First-principles data

## Ag2NSr4 [I4/mmm]
r²SCAN results
⟨q_Bader⟩(Sr): 1.31 e
⟨q_Bader⟩(Ag): -1.61 e
⟨q_Bader⟩(N): -2.01 e

## KAu2O4 [I41/a]
r²SCAN results
⟨q_Bader⟩(K): 0.88 e
⟨q_Bader⟩(Au): 1.26 e
⟨q_Bader⟩(O): -0.85 e

## Al2Hf3 [P4_2/mnm]
r²SCAN results
⟨q_Bader⟩(Hf): 0.76 e
⟨q_Bader⟩(Al): -1.14 e

## I2Zr [P-1]
r2SCAN+rVV10 results
⟨q_Bader⟩(Zr): 1.18 e
⟨q_Bader⟩(I): -0.59 e

## O4PuSr [C2/m]
r2SCAN+U results
⟨q_Bader⟩(Sr): 1.64 e
⟨q_Bader⟩(Pu): 2.70 e
⟨q_Bader⟩(O): -1.09 e

## GaNi15Zn4 [P4/mmm]
r²SCAN results
⟨q_Bader⟩(Ni): -0.12 e
⟨q_Bader⟩(Zn): 0.32 e
⟨q_Bader⟩(Ga): 0.46 e

## AlB2-type B2Zr
r²SCAN results
⟨q_Bader⟩(Zr): 1.64 e
⟨q_Bader⟩(B): -0.82 e

## Ga3La2Rh4Sn [P-4m2]
r²SCAN results
⟨q_Bader⟩(La): 1.62 e
⟨q_Bader⟩(Rh): -1.02 e
⟨q_Bader⟩(Ga): 0.19 e
⟨q_Bader⟩(Sn): 0.27 e

## BaMgZn3 [P4_2/mmc]
r²SCAN results
⟨q_Bader⟩(Ba): 1.16 e
⟨q_Bader⟩(Mg): 1.27 e
⟨q_Bader⟩(Zn): -0.81 e

## PS2Sc4 [Cmcm]
r²SCAN results
⟨q_Bader⟩(Sc): 1.42 e
⟨q_Bader⟩(P): -2.12 e
⟨q_Bader⟩(S): -1.77 e

## Sc2PdGe [P21/m]
r²SCAN results
⟨q_Bader⟩(Sc): 1.59 e
⟨q_Bader⟩(Pd): -1.66 e
⟨q_Bader⟩(Ge): -1.52 e

## GaInN2Zr4 [P-6m2]
r²SCAN results
⟨q_Bader⟩(Zr): 1.52 e
⟨q_Bader⟩(In): -0.96 e
⟨q_Bader⟩(Ga): -1.16 e
⟨q_Bader⟩(N): -1.97 e

## ScFe3Co8Ga4 [R-3m]
r²SCAN results
⟨q_Bader⟩(Sc): 1.43 e
⟨q_Bader⟩(Fe): 0.35 e
⟨q_Bader⟩(Co): -0.38 e
⟨q_Bader⟩(Ga): 0.14 e

## Al3CuPd [Cmc2_1]
r²SCAN results
⟨q_Bader⟩(Pd): -2.67 e
⟨q_Bader⟩(Cu): -1.27 e
⟨q_Bader⟩(Al): 1.31 e

## C10H10O5Pb [P-1]
r2SCAN+rVV10 results
⟨q_Bader⟩(Pb): 1.51 e
⟨q_Bader⟩(H): 0.17 e
⟨q_Bader⟩(C): 0.31 e
⟨q_Bader⟩(O): -1.27 e

## V3CrCo12 [P4/mmm]
r²SCAN results
⟨q_Bader⟩(V): 1.10 e
⟨q_Bader⟩(Cr): 0.77 e
⟨q_Bader⟩(Co): -0.34 e